Calculated properties

crystal	symmetry	method	average net Bader charge per Sr atom [e]	average net Bader charge per V atom [e]	average net Bader charge per Ru atom [e]	average net Bader charge per As atom [e]
RuVSrAs2	I-4m2	r2SCAN meta-GGA	1.44	1.11	-0.42	-1.07